Simulation summary

| Formula | Case | Method | Remark | Closest C-Ir approach [angstrom] | Carbon solute charge by Bader partitioning [e] | Voronoi volume of the C solute [Å^3] |
|---|---|---|---|---|---|---|
| fcc-Ir bicrystal with interstitial C at the asymmetric Σ27 (1 -4 1)/(-11 -4 5) interface, 35.4° misorientation | number 3 of 148 candidate sites, most stable first, ranked by a machine-learned force field, solute areal density 1.06 nm⁻² | r²SCAN | the solute changed the boundary's structure | 1.91 | -0.47 | 12.4 |